LaPt12B6 in R-3m, on the lattice of LaCo12B6; GGA-PBEsol; mean distance to the nearest neighbour: 2.099 Å; mean distance from the Pt site to its first shell of neighbours: 2.076 Å
Sc₅Co₄Ga in P4/mmm, No. 123, +2.4% uniaxial deformation along [100], cell otherwise fixed; GGA-PBEsol; mean distance to the nearest neighbour: 2.701 Å; shortest distance from Sc to its first shell of neighbours: 2.662 Å; longest distance from Sc to its first shell of neighbours: 3.183 Å
VW₂ in I4/mmm, No. 139, at the lattice parameters of VMn₂; r²SCAN; mean distance to the nearest neighbour: 2.422 Å; mean distance from the W site to its 14 nearest neighbours: 2.615 Å
arsenic(III) oxide in R3m, No. 160, -3% uniaxial deformation along [11̄00], cell otherwise fixed; HSE06+D3; mean distance to the nearest neighbour: 1.781 Å; shortest distance from As to its first shell of neighbours: 1.777 Å; longest distance from As to its first shell of neighbours: 1.787 Å
Ni3Zn2Sn in P-3m1, +1.2% shear strain between [11-20] and [0001]; r²SCAN; mean distance to the nearest neighbour: 2.481 Å; shortest distance from Sn to its first shell of neighbours: 2.561 Å; longest distance from Sn to its first shell of neighbours: 2.577 Å
Pb₂OF₂ in P4₂/nmc, No. 137, at the lattice parameters of Sn₂OF₂; GGA-PBEsol; mean distance to the nearest neighbour: 2.310 Å; mean distance from the Pb site to its 6 nearest neighbours: 2.430 Å
PZO in R3̄c, No. 167, +4.5% [11̄00]/[0001] shear strain; HSE; mean distance to the nearest neighbour: 2.188 Å; shortest distance from O to its first shell of neighbours: 2.083 Å; longest distance from O to its first shell of neighbours: 2.125 Å
CaRhCl₆ in R3̄, No. 148, +1.12% [0001]/[112̄0] shear strain; r²SCAN; mean distance to the nearest neighbour: 2.378 Å; shortest distance from Rh to its first shell of neighbours: 2.323 Å; longest distance from Rh to its first shell of neighbours: 2.325 Å
IrAuS₄ in P2/m, No. 10, biaxially strained by +2.25% in the (001) plane, cell otherwise fixed; HSE; mean distance to the nearest neighbour: 2.290 Å; shortest distance from Ir to its first shell of neighbours: 2.364 Å; longest distance from Ir to its first shell of neighbours: 2.396 Å
Mn4CdGaC2 in P-6m2, on the lattice of Mn4ZnGaC2; r²SCAN; mean distance to the nearest neighbour: 2.142 Å; mean distance from the Cd site to its 12 nearest neighbours: 2.839 Å
La₂CdPtO₆ in R3̄, No. 148, +2.4% uniaxial deformation along [11̄00], cell otherwise fixed; HSE; mean distance to the nearest neighbour: 2.119 Å; shortest distance from La to its first shell of neighbours: 2.372 Å; longest distance from La to its first shell of neighbours: 2.636 Å
PdO2F5 in P1, +2.4% uniaxial strain along [001], other dimensions held; r2SCAN+D3(BJ); mean distance to the nearest neighbour: 1.731 Å; shortest distance from F to its first shell of neighbours: 1.901 Å; longest distance from F to its first shell of neighbours: 2.126 Å